Zr2TiZn5 (I4/mmm) / r²SCAN / number of 4d electrons per zirconium atom in filled states 3.6 / EF-referenced center of mass of the occupied Zr 4d partial DOS -1.77 eV / number of 3d electrons per titanium atom in filled states 3.4 / EF-referenced center of mass of the occupied Ti 3d partial DOS -1.75 eV / number of 3d electrons per zinc atom in filled states 9.9 / EF-referenced center of mass of the occupied Zn 3d partial DOS -7.62 eV
Ti2Pd2Zn (P4/mbm) / r²SCAN / average QTAIM atomic volume of Ti 10.4 Å^3 / average QTAIM atomic volume of Pd 20.8 Å^3 / average QTAIM atomic volume of Zn 17.2 Å^3